tetragonal FeNi(101) deposited on B2 TmTl(111) by r2SCAN+rVV10 -> work of separation (WoS) 2.81 J m-2, minimum atom–atom distance between film and substrate 2.65 angstrom, Φ(FeNi) − Φ(TmTl) 0.506 eV
Fd-3m LuRh2(110) on Fd-3m Ca2Nb2O7(110) by r2SCAN+rVV10 (remark: this method failed a lab check: work of separation) -> work of separation (WoS) 1.69 J m-2
tetragonal Ta4N5(001) deposited on tetragonal Ba2Nb5O9(001) by r2SCAN+rVV10 -> work of separation (WoS) 2.70 J m-2, minimum atom–atom distance between film and substrate 2.12 angstrom, Φ(Ta4N5) − Φ(Ba2Nb5O9) -0.301 eV
cubic CoGa(110) deposited on cubic BaTe(100), coincidence cell 2 by r2SCAN+rVV10 (remark: this method failed a lab check: work of separation) -> work of separation (WoS) 0.803 J m-2
F-43m InP(111)B on P63/mmc Na3As(0001) by r2SCAN+rVV10 -> work of separation (WoS) 1.17 J m-2, minimum atom–atom distance between film and substrate 2.66 angstrom, interface dipole Δ 2.36 eV
rhombohedral MgTiO3(10-14) deposited on cubic ZnTe(110) by r2SCAN+rVV10 -> work of separation (WoS) 0.481 J m-2, minimum atom–atom distance between film and substrate 1.99 angstrom, interface dipole Δ -0.627 eV
hexagonal La(0001) deposited on monoclinic NbAs2(001) by r2SCAN+rVV10 -> work of separation (WoS) 3.81 J m-2, minimum atom–atom distance between film and substrate 2.77 angstrom, Φ(La) − Φ(NbAs2) -2.00 eV
tetragonal PtS(100) deposited on InSe(0001) (P63/mmc), coincidence cell 2 by r2SCAN+rVV10 -> work of separation (WoS) 0.665 J m-2, minimum atom–atom distance between film and substrate 2.42 angstrom, interface dipole Δ 0.833 eV